With r2SCAN+U, we obtain for CrVMoO7 in P-1 (at 600 K) a lattice thermal conductivity of 1.9 W/(m K), an isotopically pure lattice thermal conductivity of 1.9 W/(m K), a lattice thermal conductivity in 100 nm grains of 1.8 W/(m K), a lattice thermal diffusivity of 0.73 mm²/s and a heat capacity weighted anharmonic linewidth percent of frequency of 4.1. Calculations on monoclinic CaSn₅Te₆ in C2/m, no. 12 (evaluated at temperature T = 300 K) with r2SCAN+rVV10 yield a lattice thermal conductivity (a) of 1.0 W/(m K), a lattice thermal conductivity (b) of 1.0 W/(m K) and a lattice thermal conductivity (c) of 1.1 W/(m K). With r²SCAN, we obtain for BiTiSbO6 in P-31c (at 300 K) a lattice thermal conductivity (a) of 2.1 W/(m K), a lattice thermal conductivity (b) of 2.1 W/(m K) and a lattice thermal conductivity (c) of 1.9 W/(m K). Calculations on hexagonal zirconium diselenide in P6₃mc, no. 186 (evaluated at temperature T = 300 K) with r2SCAN+rVV10 yield a lattice thermal conductivity of 7.1 W/(m K), an isotopically pure lattice thermal conductivity of 7.2 W/(m K), a lattice thermal conductivity in 100 nm grains of 4.4 W/(m K), a lattice thermal diffusivity of 4.7 mm²/s, a heat capacity weighted anharmonic linewidth percent of frequency of 2.1 and a cubic forces at classical thermal displacements percent of harmonic of 18. Calculations on Cs2UO2Br4 in P21/c (at 300 K) with r2SCAN+rVV10 yield a lattice thermal conductivity (a) of 0.26 W/(m K).